First-principles data

We ran r2SCAN meta-GGA on a pair made of a F dopant on a N site and a Li dopant on a Ga site in wurtzite gallium nitride (charge 0, Cs symmetry, local vibrational mode: the 2nd highest of 6, mostly of atoms other than the defect's Li and F) (remark: may lie within the host's longitudinal optical band) and found that its fraction of the mode's kinetic energy on one N atom 1.97 Å from the defect Li atom is 0.40, its KE(N)/KE(mode) for N at 1.96 Å from defect Li (higher ratio of 2 such atoms) is 0.09, its fractional contribution to the mode's kinetic energy from the smaller contributor of 2 nitrogen atoms 1.96 Å from the defect's lithium is 0.09 and its fraction of the mode's kinetic energy on a nearby Ga atom is 0.03.

We ran r2SCAN meta-GGA on a pair made of a Si dopant on an In site and an In vacancy in zinc-blende indium phosphide (charge -1, C1 symmetry, local vibrational mode: the 2nd highest of 7) and found that its kinetic energy distribution (KED) fraction for the Si atom in the defect is 0.56, its fractional contribution to the mode kinetic energy from a P neighbour 2.32 Å away from the Si of the defect is 0.20, its higher of the kinetic energy distribution (KED) fractions for the 2 phosphorus atoms 2.34 Å from the defect's silicon is 0.11, its mode KE fraction on one P at 2.34 Å from defect Si (lower of 2 values) is 0.08 and its vibration angle of the defect's Si atom from a ⟨100⟩ direction is 19 degrees.

We ran r2SCAN meta-GGA on a pair made of a Mg dopant on a Hf site and a S dopant on an O site in monoclinic hafnium oxide (charge +2, at a 3-fold site of O, C1 symmetry, local vibrational mode: the highest of 2, mainly a stretch of O-S) and found that its fraction of the mode's kinetic energy on one O atom 1.57 Å from the defect S atom is 0.68 and its kinetic energy distribution (KED) fraction for the S atom in the defect is 0.27.

When a pair made of a N vacancy and a H interstitial in w-aluminum nitride (charge -2, Cs symmetry, local vibrational mode: the 3rd highest of 3) is calculated with r2SCAN meta-GGA, the kinetic energy distribution (KED) fraction for the H atom in the defect is 0.93 and the vibration angle of the defect's H atom with respect to the c-axis is 21 degrees.

We ran r2SCAN meta-GGA on S on Si's site in 4H-SiC (space group P63mc) (4H polytype, charge +2, C3v symmetry, local vibrational mode: the 3rd highest of 3, mostly of atoms other than the defect's S, in a phonon gap) and found that its squared amplitude of the normalized mass-weighted eigenvector on a C atom 1.80 Å from the defect S, largest of 4 such values is 0.56, its fraction of the mode's kinetic energy on a C atom 1.80 Å from the defect's S atom (2nd largest fraction among 4 such atoms) is 0.10, its kinetic energy distribution (KED) fraction for the S atom in the defect is 0.08, its squared amplitude of the normalised mass-weighted eigenvector on a C atom 1.80 Å from the defect S, 3rd largest of 4 such values is 0.03 and its kinetic energy fraction of the mode localized on the 4th largest contributor of the 4 C neighbors at 1.80 Å from the defect S is 0.02.

When a pair made of a N dopant on an O site and a P dopant on a Ge site in α-quartz germanium dioxide (charge 0, C1 symmetry, local vibrational mode: the 3rd highest of 7, shared by the defect's P and N, in a phonon gap) is calculated with r2SCAN meta-GGA, the kinetic energy distribution (KED) fraction for the N atom in the defect is 0.34, the kinetic energy distribution (KED) fraction for the P atom in the defect is 0.27, the proportion of the vibrational mode's kinetic energy carried by an O neighbour 1.58 Å away from the P of the defect (greatest share of 3 such neighbours) is 0.16, the fractional contribution to the mode kinetic energy from a Ge neighbour 1.75 Å away from the N of the defect is 0.08, the fractional contribution to the mode's kinetic energy from the 2nd largest contributor of 3 oxygen atoms 1.58 Å from the defect's phosphorus is 0.05 and the kinetic energy distribution (KED) fraction for the 3rd most contributing of 3 O atoms located 1.58 Å from the defect P is 0.04.

When a pair made of a C self-interstitial and a C self-interstitial in C (carbon) (space group Fd-3m) (charge -1, C1 symmetry, local vibrational mode: the 6th highest of 9 found about its light atoms) is calculated with r2SCAN meta-GGA, the proportion of the vibrational mode's kinetic energy localised on one carbon atom 1.43 Å from the defect's carbon is 0.14, the kinetic-energy share of the mode on the defect's C lying farther from its nearest C neighbour is 0.12, the proportion of the vibrational mode's kinetic energy localised on one carbon atom 1.42 Å from the defect's carbon is 0.04 and the fraction of the mode's kinetic energy on a nearby C atom is 0.04.

We ran r2SCAN meta-GGA on Zr on Y's site next to interstitial O in cubic Y2O3 (space group Ia-3) (charge -2, C1 symmetry, local vibrational mode: the highest of 2, mainly a stretch of Zr-O) and found that its kinetic energy distribution (KED) fraction for the O atom in the defect is 0.35, its fraction of the mode's kinetic energy on one O atom 2.54 Å from the defect O atom is 0.23, its fraction of the mode's kinetic energy on one O atom 2.58 Å from the defect O atom is 0.19, its fraction of the mode's kinetic energy on one O atom 2.51 Å from the defect O atom is 0.06 and its vibration angle of the defect's O atom from a ⟨111⟩ direction is 9 degrees.

When a pair made of an Ag dopant on a Zn site and a Li interstitial in B4 zinc oxide (charge +1, Cs symmetry, local vibrational mode: the highest of 5) is calculated with r2SCAN meta-GGA, the kinetic energy distribution (KED) fraction for the Li atom in the defect is 0.71, the KE(O)/KE(mode) for O at 1.84 Å from defect Li (higher ratio of 2 such atoms) is 0.14, the fractional contribution to the mode's kinetic energy from the smaller contributor of 2 oxygen atoms 1.84 Å from the defect's lithium is 0.13 and the vibration angle of the defect's Li atom with respect to the c-axis is 90 degrees.

When a pair made of a F dopant on a S site and an O dopant on a S site in molybdenite (molybdenum disulfide) (space group P63/mmc) (2H polytype, at the measured lattice, charge +1, C3v symmetry, local vibrational mode: the 3rd highest of 3, mostly of atoms other than the defect's O and F, in a phonon gap) is calculated with r2SCAN meta-GGA, the squared amplitude of the normalized mass-weighted eigenvector on a Mo atom 2.04 Å from the defect O, largest of 3 such values is 0.21, the fraction of the mode's kinetic energy on a Mo atom 2.04 Å from the defect's O atom (2nd largest fraction among 3 such atoms) is 0.20, the squared amplitude of the normalised mass-weighted eigenvector on a Mo atom 2.04 Å from the defect O, 3rd largest of 3 such values is 0.17 and the kinetic energy distribution (KED) fraction for the O atom in the defect is 0.02.

We ran r2SCAN meta-GGA on a pair made of a C dopant on an O site and a Si dopant on a Hf site in ordered Hf0.5Zr0.5O2 (space group Pc) (polar orthorhombic phase, Hf and Zr in alternate (001) planes, charge -2, at a 4-fold site of O, C1 symmetry, local vibrational mode: the 3rd highest of 3) (remark: the structure may be metastable in r2SCAN; may lie within the host's longitudinal optical band) and found that its fraction of the mode's kinetic energy on one O atom 1.68 Å from the defect Si atom is 0.26, its fraction of the mode's kinetic energy on one O atom 1.70 Å from the defect Si atom is 0.20, its kinetic energy distribution (KED) fraction for the Si atom in the defect is 0.19 and its kinetic energy distribution (KED) fraction for the C atom in the defect is 0.10.

We ran r2SCAN meta-GGA on a pair made of a Si dopant on an In site and a Ti dopant on an In site in bixbyite indium oxide (space group Ia-3) (charge +2, C1 symmetry, local vibrational mode: the 5th highest of 5 found about its light atoms) and found that its fraction of the mode's kinetic energy on a nearby Ti atom is 0.03.

When Si on Ga's site next to interstitial H in zinc-blende GaP (space group F-43m) (charge 0, C3v symmetry, local vibrational mode: the highest of 4, mainly a stretch of Si-H) is calculated with r2SCAN meta-GGA, the kinetic energy distribution (KED) fraction for the H atom in the defect is 0.97, the kinetic energy distribution (KED) fraction for the Si atom in the defect is 0.03 and the vibration angle of the defect's H atom from a ⟨111⟩ direction is 0 degrees.

We ran r2SCAN meta-GGA on In on Cd's site next to interstitial H in zinc-blende CdTe (space group F-43m) (charge 0, C3v symmetry, local vibrational mode: the highest of 3, mainly a stretch of In-H) and found that its kinetic energy distribution (KED) fraction for the H atom in the defect is 0.99 and its vibration angle of the defect's H atom from a ⟨111⟩ direction is 0 degrees.

We ran r2SCAN meta-GGA on Si on La's site next to Y on La's site in hexagonal La2O3 (space group P-3m1) (charge +1, C1 but nearly Cs symmetry, local vibrational mode: the 3rd highest of 4, mainly a stretch of O-Si) and found that its fraction of the mode's kinetic energy on one O atom 1.67 Å from the defect Si atom is 0.64, its kinetic energy distribution (KED) fraction for the Si atom in the defect is 0.18, its KE(O)/KE(mode) for O at 1.66 Å from defect Si (higher ratio of 2 such atoms) is 0.07, its fraction of the mode's kinetic energy on one O atom 1.64 Å from the defect Si atom is 0.07 and its fractional contribution to the mode's kinetic energy from the smaller contributor of 2 oxygen atoms 1.66 Å from the defect's silicon is 0.04.

We ran r2SCAN meta-GGA on a pair made of an Al dopant on a Ga site and an O self-interstitial in InGaZnO4 (IGZO) (space group P2/m) (Ga and Zn ordered in rows, charge -2, C1 symmetry, local vibrational mode: the 2nd highest of 3 found about its light atoms) (remark: the structure may be metastable in r2SCAN; may lie within the host's longitudinal optical band) and found that its fraction of the mode's kinetic energy on one O atom 1.80 Å from the defect Al atom is 0.28, its kinetic energy distribution (KED) fraction for the Al atom in the defect is 0.22 and its fraction of the mode's kinetic energy on one O atom 1.82 Å from the defect Al atom is 0.10.